{"formula": "hexagonal Hf3P2S3", "sg": "P-62m, no. 189", "xc": "PBEsol", "ΔH_f [eV per atom]": -1.20}
{"formula": "orthorhombic ordered PtSi0.5Ge0.5", "sg": "Pmc2_1, no. 26", "xc": "r2SCAN", "remark": "doubtful: it includes the strain energy of another functional's geometry", "ΔH_f [eV per atom]": -0.57}
{"formula": "CoZrH3", "sg": "Cmcm", "case": "spins ferromagnetic", "xc": "LDA", "remark": "doubtful: it includes the strain energy of another functional's geometry", "ΔH_f [eV per atom]": -0.61}
{"formula": "orthorhombic ordered FeSe0.75Te0.25", "sg": "Pmm2, no. 25", "xc": "SCAN", "remark": "doubtful: it includes the strain energy of another functional's geometry", "ΔH_f [eV per atom]": -0.02}
{"formula": "NbSnTe4", "sg": "P3m1", "xc": "LDA+SOC", "remark": "doubtful: it includes the strain energy of another functional's geometry", "ΔH_f [eV per atom]": -0.13}
{"formula": "orthorhombic HfVTi2O8", "sg": "Pmm2, no. 25", "xc": "r2SCAN", "ΔH_f [eV per atom]": -3.10}
{"formula": "monoclinic Pb3GeO4", "sg": "Cm, no. 8", "xc": "LDA", "ΔH_f [eV per atom]": -1.20}
{"formula": "orthorhombic W3SnS8", "sg": "Imm2, no. 44", "xc": "PBE+D3(BJ)", "ΔH_f [eV per atom]": -0.63}
{"formula": "TaSbS5", "sg": "I4mm", "xc": "SevenNet-l3i5 (machine-learned potential)", "ΔH_f [eV per atom]": -0.11}
{"formula": "B1 AgCl", "xc": "PBEsol", "ΔH_f [eV per atom]": -0.42, "experimental value": "formation enthalpy -0.6581 eV/atom (cubic, 298 K)"}
{"formula": "trigonal PbMoCSn", "sg": "P3m1, no. 156", "xc": "PET-OMat-S (machine-learned potential)", "ΔH_f [eV per atom]": 0.88}
{"formula": "SbO2", "sg": "P42/mnm", "xc": "PBEsol", "ΔH_f [eV per atom]": -1.24, "experimental value": "Sb2O4 (phase not stated): formation enthalpy -907.5 kJ/mol (298 K)"}